Computed values

one-shot HSE06 on r²SCAN+rVV10 orbitals and geometries run on a free-standing (-111) film of 6 cation layers cut from monoclinic (P21/c) ZrO2, bare, doped with 1 Nb for Zr and 1 N for O per 44 Å² cell, dopants in the second cation layer (remark: not checked against measurements) finished: solution energy (taking up monoclinic NbON and giving off monoclinic ZrO2) = 0.415 eV per Nb
r²SCAN on r²SCAN+rVV10 geometries run on Pca2_1 HfO2 (001) slab in vacuum (6 cation layers), P along c, 1×2 supercell, 2 × (OH⁻ on the P+ face, H⁺ on the P− face), 1 Nb_Hf and 1 N_O per 52 Å² cell, dopants in the surface cation layer of the P− face (remark: not checked against measurements) finished: solution energy (taking up monoclinic NbON and giving off monoclinic HfO2) = -0.846 eV per Nb